[ωB97X-D3(BJ)] gaseous In(OAc)3⁻, doublet, anion of: tris(acetato)indium: minimum center–ligand bond length r(In–O) = 2.180 angstrom, longest In–O distance from the central atom to a ligand = 2.776 angstrom, minimum O-In-O angle = 52 degrees, largest oxygen–indium–oxygen bond angle = 144 degrees
[PBE0-D3(BJ)] gaseous [In(OtBu)3]2: smallest In-O interatomic distance, central atom to ligand = 1.991 angstrom, d_max(In-O), center to ligand = 2.132 angstrom, q_IAO of the central In = 1.25 e, Q_Bader of the central In = 1.90 e, M–M distance, where M is the central atom = 3.312 angstrom
[PBE0-D3(BJ)] gaseous [In(OEt)3]2: smallest In-O interatomic distance, central atom to ligand = 1.985 angstrom, d_max(In-O), center to ligand = 2.128 angstrom, q_IAO of the central In = 1.30 e, Q_Bader of the central In = 1.90 e, M–M distance, where M is the central atom = 3.301 angstrom
[ωB97X-D3(BJ)] gaseous In(OH)2⁻, singlet, anion of: dihydroxoindium: minimum center–ligand bond length r(In–O) = 2.099 angstrom, longest In–O distance from the central atom to a ligand = 2.131 angstrom, angle O-In-O = 90 degrees
[ωB97X-D3(BJ)] gaseous In(OiPr)2⁻, singlet, anion of: diisopropoxoindium: minimum center–ligand bond length r(In–O) = 2.108 angstrom, longest In–O distance from the central atom to a ligand = 2.152 angstrom, angle O-In-O = 96 degrees
[PBE0-D3(BJ)] gaseous In(dmap)3, dmap: 1-dimethylamino-2-propoxo: smallest In-O interatomic distance, central atom to ligand = 2.045 angstrom, d_max(In-O), center to ligand = 2.076 angstrom, smallest In-N interatomic distance, central atom to ligand = 2.439 angstrom, d_max(In-N), center to ligand = 2.583 angstrom, q_IAO of the central In = 1.15 e, Q_Bader of the central In = 1.88 e